Computed values

the product complex of the gas-phase abstraction Ni(acac)2 + OH → Ni(CH3C(O)CHC(CH2)O)(acac) + H2O (quartet; acac: acetylacetonate) was studied in ωB97X-D3(BJ), where its bond length d_Ni–O of the additional bond between the two reacting species equals 2.20 angstrom, its Mayer bond order of the extra nickel–oxygen bond connecting the two reactant fragments equals 0.32, its Hirshfeld group charge Q of the atoms originating from the first reactant equals 0.06 e and its integrated spin density on the atoms of reactant 1 equals 2.97. Within ωB97X-D3(BJ), the product complex of the gas-phase ligand exchange Ni(acac)2 + AlH3 → NiH(acac) + AlH2(acac) (triplet; acac: acetylacetonate) is found to have a length of the Ni–O bond that is cleaved in the reaction of 3.41 angstrom, a Mayer bond index of the Ni-O bond that the reaction cleaves of 0.00, a length of the Al–H bond that is cleaved in the reaction of 3.32 angstrom, a Mayer bond index of the Al-H bond that the reaction cleaves of 0.02, a r(Ni–H) for the bond made in the reaction of 1.55 angstrom and a Mayer bond order for the nickel–hydrogen bond established in the course of the reaction of 0.90.